Within r2SCAN, interfacial diffusion of N at the Mo(110)/Ti(0001) coincidence interface (15:14 surface cells in registry, relative rotation 0.4°, titanium strained by 1.4% and -0.6%) (remark: this method missed its lab check; an idealized interface; may depend on the cell's width; some host atoms leave their sites in the lowest form; the defect probably lies lower away from the interface; a lower structure of the clean boundary exists) is found to have an energy of the interstitial N above the most stable state of N there of 0.00 eV.